First-principles data

crystal & system & method & remark & result \\
\hline
amorphous Ga2O3 & Ga atom (bonded to 5 O; to 6 O without the defect; 1.86 Å from the defect) at an O vacancy (charge +2; the missing O was bonded to 3 Ga; nearest metals Ga at 1.9 Å, Ga at 1.9 Å, Ga at 2.0 Å, Ga at 3.1 Å and Ga at 3.2 Å) & HSE06 on r2SCAN geometries & such values missed their lab check; a learned potential made the glass & ⁷¹Ga NMR quadrupolar coupling parameter C_Q 19.8 MHz \\
non-crystalline Ga-Zn oxide of metal composition Ga:Zn = 2:1 & Ga atom (bonded to 4 O; 3.15 Å from the defect) at an O vacancy (charge 0; the missing O was bonded to 2 Ga and 1 Zn; nearest metals Ga at 1.4 Å, Ga at 1.7 Å, Zn at 2.3 Å, Ga at 3.1 Å and Ga at 3.1 Å) & LAK on r2SCAN geometries & such values missed their lab check; a learned potential made the glass & ⁷¹Ga NMR quadrupolar coupling parameter C_Q 13.0 MHz \\
non-crystalline Ga-Zn oxide of metal composition Ga:Zn = 1:2 & Ga atom (neighbours O at 1.79, 1.80, 1.85 and 1.87 Å; nearest metal Zn at 3.21 Å; 2.52 Å from the defect) at interstitial H (charge +1; as a hydroxyl; nearest metals Zn at 2.5 Å, Ga at 2.5 Å, Zn at 2.6 Å, Zn at 2.9 Å and Zn at 3.1 Å) & HSE06 on r2SCAN geometries & such values missed their lab check; a learned potential made the glass & ⁷¹Ga NMR quadrupolar coupling parameter C_Q -12.2 MHz; EFG asymmetry parameter η 0.89 \\
non-crystalline In-Ga oxide of metal composition In:Ga = 1:2 & Ga atom (bonded to 4 O at 1.82 to 1.88 Å), defect-free, melt-quenched sample 3 & r2SCAN with semicore states & such values missed their lab check; a learned potential made the glass & ⁷¹Ga NMR quadrupolar coupling parameter C_Q -20.6 MHz \\
InGaZnO₄ with an amorphous structure & Ga atom (bonded to 4 O; 3.64 Å from the defect) at interstitial H (charge -1; as a hydroxyl; nearest metals Ga at 2.6 Å, Ga at 2.7 Å, In at 2.9 Å, Ga at 3.0 Å and Ga at 3.4 Å) & LAK on r2SCAN geometries & such values missed their lab check; a learned potential made the glass; metals trap two of the electrons, and in HSE06 such forms are almost never as stable as charge +1; includes a lasting rearrangement of the glass & ⁷¹Ga NMR quadrupolar coupling parameter C_Q 17.9 MHz \\
non-crystalline Ga-Zn oxide of metal composition Ga:Zn = 5:1 & Ga atom (bonded to 4 O at 1.80 to 1.85 Å), defect-free, melt-quenched sample 7 & LAK on r2SCAN geometries & such values missed their lab check; a learned potential made the glass & ⁷¹Ga NMR quadrupolar coupling parameter C_Q 13.1 MHz \\
amorphous InGaZnO_x (In/Ga/Zn molar ratio 3/2/1) & Ga atom (bonded to 3 O and 1 H; to 4 O without the defect; 1.68 Å from the defect) at an O vacancy holding one H (charge -1; as H on metal; the missing O was bonded to 2 In and 2 Ga; nearest metals Ga at 1.7 Å, Ga at 1.9 Å, In at 2.9 Å, In at 3.4 Å and In at 3.4 Å) & LAK on r2SCAN geometries & such values missed their lab check; a learned potential made the glass; it may ionize in a larger cell; metals trap two of the electrons, and in HSE06 such forms are almost never as stable as charge +1; includes a lasting rearrangement of the glass & ⁷¹Ga NMR quadrupolar coupling parameter C_Q -23.4 MHz \\
non-crystalline In-Ga oxide of metal composition In:Ga = 1:1 & Ga atom (bonded to 4 O at 1.83 to 1.89 Å), defect-free, melt-quenched sample 7 & r2SCAN with semicore states & such values missed their lab check; a learned potential made the glass & ⁷¹Ga NMR quadrupolar coupling parameter C_Q 15.6 MHz \\
amorphous InGaZnO_x (In/Ga/Zn molar ratio 1/2/1) & Ga atom (with a share of the trapped electrons; neighbours O at 1.89, 1.95 and 1.96 Å; nearest metal Ga at 2.49 Å; 2.61 Å from the defect) at interstitial H (charge -1; as a hydroxyl; nearest metals Zn at 2.3 Å, Ga at 2.6 Å, In at 2.7 Å, In at 2.7 Å and In at 2.8 Å) & LAK on r2SCAN geometries & such values missed their lab check; a learned potential made the glass; metals trap two of the electrons, and in HSE06 such forms are almost never as stable as charge +1; includes a lasting rearrangement of the glass & ⁷¹Ga NMR quadrupolar coupling parameter C_Q -27.2 MHz; EFG asymmetry parameter η 0.66 \\
amorphous InGaZnO_x (In/Ga/Zn molar ratio 2/3/1) & Ga atom (bonded to 4 O; to 5 O without the defect; 2.17 Å from the defect) at an O vacancy (charge +2; the missing O was bonded to 1 In and 2 Ga; nearest metals Ga at 2.2 Å, In at 2.2 Å, Ga at 2.8 Å, Zn at 3.0 Å and In at 3.1 Å) & r2SCAN & such values missed their lab check; a learned potential made the glass & ⁷¹Ga NMR quadrupolar coupling parameter C_Q 24.2 MHz; EFG asymmetry parameter η 0.44 \\
non-crystalline In-Ga oxide of metal composition In:Ga = 1:5 & Ga atom (bonded to 5 O; 3.11 Å from the defect) at an O vacancy (charge 0; the missing O was bonded to 3 Ga; nearest metals Ga at 1.4 Å, Ga at 1.7 Å, Ga at 2.8 Å, Ga at 3.1 Å and Ga at 3.3 Å) & HSE06 on r2SCAN geometries & such values missed their lab check; a learned potential made the glass; includes a lasting rearrangement of the glass & ⁷¹Ga NMR quadrupolar coupling parameter C_Q 9.1 MHz \\
non-crystalline Ga-Zn oxide of metal composition Ga:Zn = 1:1 & Ga atom (bonded to 5 O; 3.89 Å from the defect) at an O vacancy holding one H (charge -1; as H on metal; the missing O was bonded to 2 Ga and 1 Zn; nearest metals Zn at 1.7 Å, Ga at 1.9 Å, Zn at 2.5 Å, Zn at 3.0 Å and Ga at 3.1 Å) & HSE06 on r2SCAN geometries & such values missed their lab check; a learned potential made the glass; metals trap two of the electrons; includes a lasting rearrangement of the glass & ⁷¹Ga NMR quadrupolar coupling parameter C_Q 21.0 MHz \\